Ag3Pd3GaO8 (space group No. 12) by r²SCAN => volume 13.8 Å³/atom
NiRh2Ir2 (space group No. 71) by r²SCAN => volume 13.3 Å³/atom
Ta2Pd8Ga (space group No. 71) by r²SCAN => volume 15.6 Å³/atom
Fe4AlGe (space group No. 12) by r²SCAN => volume 12.4 Å³/atom
Mg2Ir2Si3 (space group No. 12) by r²SCAN => volume 15.6 Å³/atom
Pd3CuBe2 (space group No. 123) by r²SCAN => volume 11.8 Å³/atom
Ca2PuZrN4 (space group P2/m) by r²SCAN => volume 14.2 Å³/atom
Ba2AgZn3Sn4 (space group No. 115) by r²SCAN => volume 25.9 Å³/atom